Calculations on interstitial Pd in orthorhombic Sb2Se3 [Pnma] with DD-RSH-CAM yield a distance from the Pd atom to its nearest neighbour, Sb (charge +4) of 2.55 Å, a distance from the Pd atom to its nearest neighbour, Se (charge +2) of 2.49 Å, a distance from the Pd atom to its nearest neighbour, Se (charge 0) of 2.45 Å and a distance from the Pd atom to its nearest neighbour, Se (charge -2) of 2.57 Å.